1. ZnCo3Mg2 in #166: DFT (r2SCAN) interband ε2 (3 eV) 10, interband ε2 (5 eV) 6.3
2. IrCo2Ti3 in #164: DFT (r2SCAN) (remark: metallic, and in good metals electrons carry most of the heat) bulk over shear modulus 2.08, longitudinal sound speed 5.86 km/s, transverse sound speed 3.17 km/s, mean sound speed 3.54 km/s, Debye temperature 438 K, minimum lattice thermal conductivity 1.2 W/(m K)
3. NaTlMg2F6 in P4/mmm: DFT (r2SCAN) formation energy -3.3 eV/atom
4. Au2SbSe in R-3m: DFT (r2SCAN) mean Bader charge (Au) -0.22 e, mean Bader charge (Sb) 0.75 e, mean Bader charge (Se) -0.31 e
5. Pt2RhSb in Cmmm: DFT (r2SCAN) field gradient Vzz (Rh) 7.39 ×10²¹ V/m², field gradient's asymmetry (Rh) 0.98, field gradient Vzz (Sb) -12.3 ×10²¹ V/m², field gradient's asymmetry (Sb) 0.23, quadrupole coupling size (Sb) 162 MHz, highest NQR line (Sb) 48.1 MHz
6. CuPdRhZr in #216: DFT (r2SCAN) mean Bader basin volume (Zr) 12.3 Å³, mean Bader basin volume (Rh) 18.5 Å³, mean Bader basin volume (Pd) 17.9 Å³, mean Bader basin volume (Cu) 12.6 Å³
7. Ru4Ca3SrO12 in #6: DFT (r2SCAN) plasma frequency 2.41 eV, rms Fermi velocity 2.78 ×10⁵ m/s, resistivity times mean free path 26.0 ×10⁻¹⁶ Ω m², lowest plasma frequency 2.30 eV, highest plasma frequency 2.49 eV, resistivity times mean free path along best axis 24.6 ×10⁻¹⁶ Ω m²
8. Ba2LuCmO6 in Fm-3m: DFT (r2SCAN) highest NQR line (O) 0.576 MHz
9. UScCsSe5 in #63: hybrid DFT (HSE06) calculated band gap 2.1 eV
10. CrYb2Na3O6 in #12: r2SCAN+U electron mass (along a) 18 m_e, electron mass (along b) 18 m_e
11. SnNaCsF6 in #60: DFT (r2SCAN) mean Bader basin volume (Cs) 35.0 Å³, mean Bader basin volume (Na) 8.2 Å³, mean Bader basin volume (Sn) 9.3 Å³, mean Bader basin volume (F) 16.8 Å³
12. C15H10N2OS in #2: r2SCAN+rVV10 formation energy 0.0 eV/atom
13. SnAuPd6 in #123: DFT (r2SCAN) calculated band gap 0.0 eV
14. Y6La5Ca in #12: DFT (r2SCAN) electrons per atom (filled shells, La 5d) 2.5, band centre from the Fermi level (filled shells, La 5d) -1.01 eV, electrons per atom (filled shells, La 4f) 0.1, band centre from the Fermi level (filled shells, La 4f) -0.66 eV, electrons per atom (filled shells, Y 4d) 1.9, band centre from the Fermi level (filled shells, Y 4d) -0.95 eV
15. ScNaK2O3 in #67: DFT (r2SCAN) energy above hull 25 meV/atom, cohesive energy 4.46 eV/atom, density 2.59 g/cm³
16. Mn3C in Pnma: DFT (r2SCAN) elastic constant (C11) 290 GPa, elastic constant (C12) 32.5 GPa, elastic constant (C13) 60.9 GPa, elastic constant (C22) 216 GPa, elastic constant (C23) 54.3 GPa, elastic constant (C33) 245 GPa